Task: estimate the PBE+D3(BJ) result for Sb2S3 (C2/m).
Answer: lattice parameter a 14.01 Å, b 3.796 Å and cell parameter along the c axis 9.002 Å

Task: estimate the GGA-PBEsol result for CdMg$_3$O$_4$ (#123) (ε$_{biaxial}$ = -2%, strain plane (001)).
Answer: lattice parameter a 4.308 Å and cell parameter along the c axis 4.470 Å